Simulation summary

When ordered Sc0.5In0.5N [R-3m, #166] (at 4 GPa) is calculated with DFT (r2SCAN), the calculated electronic band gap is 2.27 eV.

When SnPbSi6 [R3m] (on the lattice of SnGeSi6) is calculated with LAK, the calculated electronic band gap is 0.25 eV.

We ran DFT (r2SCAN) on CoSnF6 [Fm-3m, #225] (remark: doubtful: the run may have ended in a false, metastable or unconverged electronic or spin state) and found that its calculated electronic band gap is 0.00 eV.

We ran hybrid DFT (HSE06) on zinc-blende CdTe [F-43m] (+2% biaxial strain in the (111) plane) and found that its calculated electronic band gap is 1.24 eV. Experimentally, unstrained CdTe (F-43m) has a band gap of 1.44 eV (298 K).

We ran DFT (PBEsol) on Sr2Hg4CdIn [R-3m, #166] (uniaxial [1-100] strain of -0.8%) and found that its calculated electronic band gap is 0.00 eV.

We ran PBE0@PBE on MoSeTe [P3m1, #156] (-0.75% equibiaxial strain in (0001)) and found that its calculated electronic band gap is 1.42 eV.

When HfZrS2Se2 [C2, #5] is calculated with GW (G0W0@PBE), the calculated electronic band gap is 2.81 eV.

We ran hybrid DFT (HSE06) on SnGePbSiO8 [Imm2, #44] and found that its calculated electronic band gap is 2.21 eV.